{"compound": "Ti2CuNiAl10", "space_group": "Pm", "method": "SevenNet-0 (machine-learned potential)", "average volume per atom [Å^3/atom]": 16}
{"compound": "LiCu2SbSe4", "space_group": "I-42m", "system": "Sn_Sb defect, 1 out of 4", "method": "r²SCAN", "a [angstrom]": 5.747, "c [angstrom]": 11.33, "mean dopant–neighbour distance over the 4 closest atoms [angstrom]": 2.559, "relative variation of the volume per atom [%]": -0.469}
{"compound": "In6NP5", "space_group": "Pmm2", "system": "Sn_In defect (site 4 of 4), 1 out of 12", "method": "DFT-LDA", "theoretical HOMO-LUMO gap [eV]": 0.000}
{"compound": "Zr3Ti4NiSi8", "space_group": "Pm", "system": "V_Si⁰ defect (site 1 of 8), supercell of 32 atoms", "method": "DFT-LDA", "D(E) averaged from about 0.4 eV below to about 0.4 eV above EF [states/eV per atom]": 0.634}
{"compound": "BaSrCdPBi(010)", "space_group": "Cmc21", "system": "thickness t = 17.0 Å", "method": "HISS", "ionization potential [eV]": 2.4}
{"compound": "ordered SnS0.75SeTe0.25", "space_group": "Pm", "system": "V_Sn⁰ defect (next to 4 S and 2 Se), vs. pure elements, 24 atoms/cell", "method": "HSE06+D3(BJ)", "remark": "doubtful: it includes the strain energy of another functional's geometry", "formation energy E_f [eV]": 4.7}
{"compound": "Sc4AsSe3", "space_group": "Cmmm", "method": "r²SCAN", "D(E) averaged from about 0.4 eV below to about 0.4 eV above EF [states/eV per atom]": 0.517}
{"compound": "SrPtZn", "space_group": "Pnma", "method": "r2SCAN+SOC", "D(E) averaged from about 0.4 eV below to about 0.4 eV above EF [states/eV per atom]": 0.321}
{"compound": "Y2Sc3", "space_group": "I4/mmm", "method": "PET-OMAD-S (machine-learned potential)", "C44 [GPa]": 31.13, "Poisson's ratio (Voigt–Reuss–Hill average)": 0.276, "isotropic aggregate VP [km/s]": 4.333, "transverse elastic wave velocity in the polycrystal [km/s]": 2.409, "Debye temperature (elastic) [K]": 268.5}
{"compound": "Sc4Ru3Co(100)", "space_group": "I4/mmm", "system": "thickness t = 4.4 Å", "method": "SevenNet-0 (machine-learned potential)", "surface energy [J m-2]": 1.4}
{"compound": "SnSbAs2", "space_group": "R3m", "method": "rVV10", "remark": "doubtful: the average over energy may be far from the value at the Fermi level itself, and can even change the other way", "D(E) averaged from about 0.4 eV below to about 0.4 eV above EF [states/eV per atom]": 0.472}
{"compound": "Ba6Pd2Zn(11-20)", "space_group": "P-31m", "system": "thickness t = 3.9 Å", "method": "HSE", "D(E) averaged from about 0.2 eV below to about 0.2 eV above EF [states/eV per atom]": 0.851}
{"compound": "Ga4Al2PAs5", "space_group": "R3", "system": "Sb_P defect, 1 out of 4", "method": "HSE", "remark": "doubtful: it includes the strain energy of another functional's geometry", "substitution energy E_sub [eV]": 0.7}
{"compound": "PtGeTe(001)", "space_group": "P213", "system": "thickness t = 12.5 Å", "method": "GGA-PBEsol", "theoretical band-gap energy [eV]": 0.0}
{"compound": "Sc4BBr3Cl2(010)", "space_group": "C2/m", "system": "thickness t = 7.2 Å", "method": "GGA-PBEsol", "surface energy [J m-2]": 0.9}
{"compound": "YSc4O", "space_group": "Cmcm", "system": "In_Y defect, 1 out of 4", "method": "r²SCAN", "D(E) averaged from about 0.4 eV below to about 0.4 eV above EF [states/eV per atom]": 1.034}